First-principles data

At the LAK on r²SCAN geometries level, an In atom (bonded to 5 O; to 6 O without the defect; 3.76 Å from the defect) at an O vacancy holding one H (charge +1; as H on metal; the missing O was bonded to 1 In, 1 Ga and 2 Zn; nearest metals Zn at 1.6 Å, In at 2.2 Å, Zn at 2.6 Å, Ga at 3.1 Å and In at 3.4 Å) in amorphous phase of InGaZnO4 (270 K/ps quench) (remark: such values missed their lab check, which had only other elements; a learned potential made the glass; includes a lasting rearrangement of the glass) shows a quadrupole coupling C_Q of ¹¹⁵In of 186 MHz.